First-principles data

Calculations on a Zn atom (bonded to 4 O and 1 H; to 4 O without the defect; 1.79 Å from the defect) at interstitial H (charge -1; as H on metal; nearest metals Zn at 1.6 Å, Zn at 1.8 Å, Zn at 2.5 Å, In at 2.9 Å and Zn at 3.3 Å) in a-InZnO (In:Zn = 1:2) with HSE06 on r2SCAN geometries (remark: such values missed their lab check; a learned potential made the glass; usually not the lowest form at this charge) yield a zinc-67 quadrupolar coupling C_Q of 20.1 MHz.